First-principles data

PBEsol ΔSCF on r²SCAN+rVV10 geometries predicts that a surface Ga atom (bonded to H and 3 O; 0.9 Å below the adsorbate-free surface's top heavy atom) beside reacted trisilylamine (split into H8NSi3 (on O) and H (on Ga)) on non-crystalline InGaZnO4 carrying 6.9 OH per nm² of surface (0.86 nm⁻² coverage) (remark: its lab check passed, but had no case like this; one small patch, and a learned potential made the glass; the surface is metastable, as it has a lower form; other products may be lower) has a core-level Ga 2p3/2 binding-energy shift (relative to the substrate's own line) of 0.25 eV.